formula, symmetry, system, theory, remark, result
orthorhombic NiCo2LaB2, Cmmm, -, r2SCAN, -, ΔEf -0.31 eV per atom
P-AlTi3C, -, -, r2SCAN, -, mean atomic volume 14.5 Å³/atom
Zr3Ni3Sb4, I-43d, no spin, r2SCAN, -, calculated lowest direct bandgap 0.76 eV
SrBiO2I, Cmcm, -, HSE06, without LO-TO splitting, highest optical phonon frequency at Γ 549 cm^-1